DFT results

Crystal  Symmetry  Case  Theory  Remark  Smallest-magnitude principal component of A(²⁷Al) [MHz]  Intermediate-magnitude principal value of the ²⁷Al hyperfine tensor [MHz]  Largest-magnitude principal value of the ²⁷Al hyperfine tensor [MHz]
aluminum nitride (AlN)  -  calcium on the aluminum site paired with boron on the aluminum site, charge 0, spin 1/2, about Cs symmetry, nucleus: Al with 4 N at 1.88 to 1.90 Å, 4.59 Å from the atom with the most spin, mean of 2 alike  HSE06  the isotropic part lacks core polarization  2.08  2.10  5.51
alpha-aluminum oxide  R-3c  osmium on the aluminum site, charge +1, spin 1, about C1 symmetry, nucleus: Al with 6 O at 1.83 to 2.00 Å, 2.87 Å from the atom with the most spin  HSE06  not fully relaxed; the isotropic part lacks core polarization  8.10  8.27  11.0